According to SevenNet-0+D3(BJ) (machine-learned potential), Cs2UO2Cl4 (space group C2/m) (+2.25% biaxial strain parallel to (001), zero out-of-plane strain) has a strain energy of 2.718 meV/atom and a mean in-plane stress (negative in compression) of 0.614 GPa. According to PBEsol, rhodium bismuth selenide (RhBiSe) (space group P2_13) (+2% (111) biaxial strain) has a strain energy of 9.180 meV/atom and a mean in-plane stress (negative in compression) of 3.533 GPa. At the r2SCAN level, yttrium scandium aluminum nitride (Y3Sc3Al2N8) (space group R3m) (uniaxial ε_[1-100] = +1.5%, ε⊥ = 0) shows a strain energy of 2.929 meV/atom and an axial stress under uniaxial loading (tensile positive) of 5.214 GPa. At the PET-MAD-S 1.6 (machine-learned potential) level, the W-Mo compound W4Mo3 (space group R-3m) (+1.2% (0001) biaxial strain) shows a strain energy of 5.361 meV/atom and a mean in-plane stress (negative in compression) of 4.495 GPa. At the EAM (force field) level, the Ti-Co-Pt-Al compound TiCoPtAl (space group Pmma) (-0.75% uniaxial strain parallel to [010]) shows a strain energy of 0.201 meV/atom and an axial stress under uniaxial loading (tensile positive) of -0.575 GPa. At the rigid-ion Morse (force field) level, post-perovskite Fe2O3 (+2.4% (010) biaxial strain) shows a strain energy of 13.87 meV/atom and a mean in-plane stress (negative in compression) of 9.963 GPa. According to r2SCAN, barium cadmium phosphide (BaCd2P2) (space group P-3m1) (-3% (11-20) biaxial strain) has a strain energy of 18.29 meV/atom and a mean in-plane stress (negative in compression) of -3.876 GPa. According to SevenNet-0 (machine-learned potential), zirconium sulfide (Zr2S3) (space group C2/m) (-2.25% uniaxial strain parallel to [100]) has a strain energy of 2.757 meV/atom and an axial stress under uniaxial loading (tensile positive) of -1.883 GPa. According to r2SCAN, Al8C2S7O (space group Cm) (+0.75% (010) biaxial strain) has a strain energy of 0.715 meV/atom and a mean in-plane stress (negative in compression) of 0.878 GPa. At the PET-MAD-S 1.6 (machine-learned potential) level, sodium silver aluminum chloride (NaAg2AlCl6) (space group R3) (+2.4% biaxial strain parallel to (10-10), zero out-of-plane strain) shows a strain energy of 5.172 meV/atom and a mean in-plane stress (negative in compression) of 1.459 GPa. At the Stillinger-Weber (force field) level, Cd6S2SeTe3 (space group P3m1) (+2% uniaxial strain parallel to [0001]) shows a strain energy of 2.786 meV/atom and an axial stress under uniaxial loading (tensile positive) of 1.474 GPa. According to r2SCAN, sodium tantalum fluoride (Na3TaF8) (space group C2/c) (+1% (100) biaxial strain) has a strain energy of 0.301 meV/atom and a mean in-plane stress (negative in compression) of 0.799 GPa. At the PET-OMat-S (machine-learned potential) level, manganese nickel arsenide (MnNi2As) (space group P4/mmm) (-2.4% biaxial strain parallel to (001), zero out-of-plane strain) shows a strain energy of 9.289 meV/atom and a mean in-plane stress (negative in compression) of -5.103 GPa. At the SG4 level, YBO2Se (space group Cmc2_1) (+2.4% uniaxial strain parallel to [010]) shows a strain energy of 1.872 meV/atom and an axial stress under uniaxial loading (tensile positive) of 1.424 GPa. At the PBEsol level, ZrSiO4 (space group I4_1/amd) (-1% (110) biaxial strain) shows a strain energy of 2.252 meV/atom and a mean in-plane stress (negative in compression) of -3.270 GPa. At the r2SCAN level, CoRu5Sn6 (space group C2/m) (+1.2% biaxial strain in the (001) plane) (remark: doubtful) shows a strain energy of 3.704 meV/atom and a mean in-plane stress (negative in compression) of 2.417 GPa. According to r2SCAN+D3(BJ), SnTeS4 (space group P2/m) (shear strain of +3% between the [100] and [010] directions) has a strain energy of 0.614 meV/atom and a tangential stress of 0.273 GPa. According to PBEsol, the Ti-Rh compound TiRh (space group P4/mmm) (+2% (001) biaxial strain) (remark: doubtful) has a strain energy of 6.175 meV/atom. At the PBEsol level, ordered Cd0.75Mg0.25S0.5Se0.5 (space group Cmmm) (+0.5% uniaxial strain parallel to [010]) shows a strain energy of 0.134 meV/atom and an axial stress under uniaxial loading (tensile positive) of 0.526 GPa. At the SevenNet-l3i5 (machine-learned potential) level, IrBiSe (space group P213) (-1.6% uniaxial strain along [111]) shows a strain energy of 1.734 meV/atom and an axial stress under uniaxial loading (tensile positive) of -1.583 GPa. At the Vashishta (force field) level, SiO2 (space group P6322) (-1.6% uniaxial strain along [11-20]) shows a strain energy of 0.654 meV/atom and an axial stress under uniaxial loading (tensile positive) of -0.839 GPa. According to PET-OMat-S (machine-learned potential), Ti3Co3Ge2Si (space group P-62m) (-2% uniaxial strain parallel to [11-20]) has a strain energy of 3.439 meV/atom and an axial stress under uniaxial loading (tensile positive) of -4.181 GPa. At the WC level, chalcopyrite AgAlSe2 (+0.5% uniaxial strain parallel to [001]) shows a strain energy of 0.054 meV/atom and an axial stress under uniaxial loading (tensile positive) of 0.147 GPa. According to MACE-MPA-0 (machine-learned potential), ordered Mg0.5Cd0.5S0.5Se0.5 (space group R3m) (+1.5% uniaxial strain parallel to [0001]) has a strain energy of 1.162 meV/atom and an axial stress under uniaxial loading (tensile positive) of 0.937 GPa. At the rev-vdW-DF2 level, cadmium aluminum tin oxide (CdAl2SnO6) (space group P-3m1) (+1% (0001) biaxial strain) shows a strain energy of 0.945 meV/atom and a mean in-plane stress (negative in compression) of 0.929 GPa. According to PBEsol, the Pd-Sn compound PdSn4 (space group Ccce) (uniaxial ε_[100] = +3%, ε⊥ = 0) has a strain energy of 7.767 meV/atom and an axial stress under uniaxial loading (tensile positive) of 3.264 GPa. At the PET-MAD-S 1.6 (machine-learned potential) level, ordered Hf0.2Zr0.8N (space group I4/mmm) (+2.4% (001) biaxial strain) shows a strain energy of 21.16 meV/atom and a mean in-plane stress (negative in compression) of 11.06 GPa. According to PET-OMat-S+D3(BJ) (machine-learned potential), ordered Ga0.2Al0.8As0.4Sb0.6 (space group I-4m2) (-1.5% (001) biaxial strain) has a strain energy of 3.335 meV/atom and a mean in-plane stress (negative in compression) of -1.353 GPa. At the r2SCAN level, magnesium molybdenum nitride (Mg3MoN4) (space group Pmn2_1) (+0.75% (010) biaxial strain) shows a strain energy of 0.804 meV/atom and a mean in-plane stress (negative in compression) of 1.501 GPa. According to PET-OMat-S (machine-learned potential), N-Nb2O5 (-3.6% biaxial strain parallel to (001), zero out-of-plane strain) has a strain energy of 44.20 meV/atom and a mean in-plane stress (negative in compression) of -13.00 GPa. At the GFN1-xTB (tight binding) level, NiAs-type AlP (space group P6_3/mmc) (-2.25% biaxial strain parallel to (11-20), zero out-of-plane strain) shows a strain energy of 11.56 meV/atom and a mean in-plane stress (negative in compression) of -5.013 GPa. At the PBEsol level, Ge2Te5 (space group C2/m) (shear strain of +3.6% between the [100] and [010] directions) shows a strain energy of 2.383 meV/atom and a tangential stress of 0.714 GPa.